Calculated properties

formula & space group & system & functional & remark & result \\
\hline
AlRu & Pm-3m & (501) slab, unreconstructed, vicinal to Al-ended (100), lowest-energy edge termination in PBEsol at midway chemical potentials, whose least coordinated atom is Al with 6 neighbours, with 0.5 more Al atoms per period than the crystal and its terraces would have & DFT (PBEsol) & not checked against measurements & work function Φ 3.61 eV \\
the gas-phase dissociation TiCpH3⁺ (rearranged) → TiCpH2⁺ (rearranged) + H & - & - & ωB97M-V//ωB97X-D3(BJ) & not checked against measurements; unsure, as CCSD(T) disagrees & fragmentation energy at 0 K 1.96 eV \\